Simulation summary

compound	space group	system	functional	result	experimental value
monoclinic SiBr₂Cl₂	C2/c, monoclinic	(302̄) surface	r2SCAN+rVV10	γ_surf 0.10 J/m²	-
cubic TaMn	Pm3̄m, cubic	double counting: fixed, kelvin: 600	r2SCAN+DMFT at 600 K with a fixed double counting	relative DMFT spectral weight of the magnetic ions at the poorer gap edge (taken as 0 for no gap or a gap set by a wide band) 0.00 %	-
rhombohedral LaAlO3	R-3c	-	DFT-HSE06	calculated smallest valence-to-conduction band separation at the same k-point 5.34 eV	band gap = 5.6 eV (perovskite)
monoclinic CaSn₃S₄	Cm, monoclinic	-	an optimally tuned hybrid with spin-orbit coupling	calculated energy gap 1.48 eV	-